Computed values

Calculations on LiPd(10-11) (P-6m2)/CaGa$_4$O$_7$(100) (C2/c) with r2SCAN+rVV10 with HSE06 band edges (remark: this method failed a lab check: a barrier's change between two metals on one substrate) yield an n-type SBH of 0.43 eV and a p-type SBH of 4.06 eV.
Calculations on P63/mmc Nd(0001) on I-42d SiO2(101) with r2SCAN+rVV10 with HSE06 band edges (remark: this method failed a lab check: a barrier's change between two metals on one substrate; 4f levels left out) yield an n-type SBH of 1.85 eV and a p-type SBH of 5.98 eV.